DFT results

CsCl-type RuTi was studied in r²SCAN, where its bulk modulus B equals 230 GPa. Within r²SCAN, SnGeSi4 (P-3m1) is found to have a bulk modulus B of 78 GPa. Al₆GaSb₇ (R3m) was studied in r²SCAN, where its bulk modulus B equals 55 GPa. Within r²SCAN, Ir₂Bi₂O₇ (P2₁) is found to have a bulk modulus B of 160 GPa. Y₈P₆N (Fm3̄m) was studied in r²SCAN, where its bulk modulus B equals 88 GPa. NaTaO3 (R3c) was studied in r²SCAN, where its bulk modulus B equals 141 GPa. Ag6GeO4(SeO4) (I41/amd) was studied in r2SCAN+rVV10, where its bulk modulus B equals 85 GPa. Ni(ClO3)2 (P21) was studied in r2SCAN+U, where its bulk modulus B equals 23 GPa. Within r²SCAN, TaTiN₃ (R3̄) is found to have a bulk modulus B of 267 GPa. Ag₃KRb₂P₂ (R3̄m) was studied in r2SCAN+rVV10, where its bulk modulus B equals 28 GPa. Within r²SCAN, Sn₄Ag₈La (I4/mcm) is found to have a bulk modulus B of 81 GPa. Within r2SCAN+U, TiTaVO6 (Pc) is found to have a bulk modulus B of 217 GPa.